{"compound": "H-covered Si(110)", "system": "reaction GaCl3(g) + H* → GaCl2* + HCl(g) (exchange with a surface group; the two bonds swap partners) at a surface Si atom, 1.25 nm² cell", "method": "transition-state theory on RPBE//r²SCAN+rVV10", "remark": "not checked against measurements; a higher saddle may lie on the way; other bonds change too", "log10 of the rate in s⁻¹ per unoccupied site for gas-phase reactant at 1 Torr crossing the barrier at 400 °C": -10.9, "log10 of the rate in s⁻¹ per unoccupied site for gas-phase reactant at 1 Torr crossing the barrier at 600 °C": -7.9, "log10 of the rate in s⁻¹ per unoccupied site for gas-phase reactant at 1 Torr crossing the barrier at 800 °C": -5.9, "log10 of the rate in s⁻¹ per unoccupied site for gas-phase reactant at 1 Torr crossing the barrier at 1000 °C": -4.5}
{"compound": "SiO₂(101) (α-cristobalite) with a surface hydroxyl density of 4.9 nm⁻² in the form of single silanols", "system": "etch step (*O)3Si(OH) + SF4(g) → (*O)3SiF + SF3(OH)(g) (SF4 replacing OH), 1.63 nm^2 surface supercell", "method": "transition-state theory on r²SCAN+rVV10", "remark": "this method missed its lab check on barriers", "base-10 logarithm of the forward rate per unoccupied site in s⁻¹, from the gas at 1 Torr, 25 °C": -7.4, "base-10 logarithm of the forward rate per unoccupied site in s⁻¹, from the gas at 1 Torr, 250 °C": -4.1, "base-10 logarithm of the forward rate per unoccupied site in s⁻¹, from the gas at 1 Torr, 600 °C": -2.2, "log10 k (k in s⁻¹) at 25 °C, starting from the adsorbed state": -4.2, "log10 k (k in s⁻¹) at 250 °C, starting from the adsorbed state": 2.2, "log10 k (k in s⁻¹) at 600 °C, starting from the adsorbed state": 5.6}